First-principles data

Task: estimate the r2SCAN meta-GGA result for an In atom (neighbours O at 2.10, 2.18, 2.21 and 2.21 Å; nearest metal In at 3.06 Å; 1.88 Å from the defect) with the most spin in its sphere at an O vacancy holding one H (charge 0; as H on metal; the missing O was bonded to 3 In; nearest metals In at 1.9 Å, In at 2.1 Å, In at 2.5 Å, Zn at 2.6 Å and In at 3.6 Å) in amorphous In-Ga-Zn-O (In:Ga:Zn = 3:1:1) (remark: a learned potential made the glass; this form is never the stable one in HSE06).
Answer: local s spin magnetization inside the PAW sphere 0.084 electrons, α minus β p-electron population in the atom's PAW sphere 0.080 electrons and d contribution to the atomic spin moment inside the PAW sphere 0.005 electrons

Q: What does RPBE ΔSCF on r²SCAN+rVV10 geometries give for an N atom (in C8H24N4Ta; bonded to 2 C and Ta, and to Ru of the surface; N-C 1.46 to 1.47 Å, N-Ta 2.08 Å, N-surface Ru 2.25 Å) of reacted Ta(NMe2)5 (split into C8H24N4Ta (on Ru) and C2H6N (on Ru)) on clean Ru(0001) (θ = 0.99 nm⁻²) (remark: its lab check passed, but had no case like this; other products may be lower)?
A: The EB(N 1s) (EF = 0, calibrated to one experimental line) is 398.94 eV.